Formula & Symmetry & Case & experiment & Functional & Result \\
\hline
NiAs-type CrSb & No. 194 & antiferromagnetic order between adjacent (10$\bar{1}$0) planes & CrSb (hexagonal, P63/mmc): ordered moment = 2.7 μB (for Cr, neutron diffraction) & SCAN & electronic density of states near the Fermi level (within about 0.4 eV) 0.449 states/eV per atom; largest local magnetic moment (spin contribution) 3.269 μB \\
AuCuSn$_{2}$ & No. 164 & - & - & GGA-PBEsol & electronic density of states near the Fermi level (within about 0.4 eV) 0.327 states/eV per atom \\
ScB$_{2}$P$_{3}$ & No. 63 & - & - & LDA & electronic density of states near the Fermi level (within about 0.4 eV) 0.274 states/eV per atom \\
In$_{2}$Al$_{4}$As$_{4}$BiP & No. 156 & pressurized to 6 GPa & - & LDA & electronic density of states near the Fermi level (within about 0.4 eV) 0.143 states/eV per atom \\
W$_{3}$SnSe$_{6}$Te$_{2}$ & No. 187 & - & - & optB88-vdW & electronic density of states near the Fermi level (within about 0.4 eV) 0.241 states/eV per atom \\
PtRh2Ni3Al6 & Pmm2 & +4.5% biaxial strain in the (100) plane, other dimensions held & - & GGA-PBEsol & electronic density of states near the Fermi level (within about 0.4 eV) 0.449 states/eV per atom; E$_{strain}$ 57.49 meV per atom; average of the two in-plane principal stresses (tension taken as positive) 14.69 GPa \\
Ga$_{4}$GeTe$_{8}$ & No. 12 & - & - & r²SCAN & electronic density of states near the Fermi level (within about 0.4 eV) 0.204 states/eV per atom \\
In$_{5}$Bi$_{3}$ & No. 140 & pressurized to 4 GPa & - & GGA-PBE & electronic density of states near the Fermi level (within about 0.4 eV) 0.488 states/eV per atom \\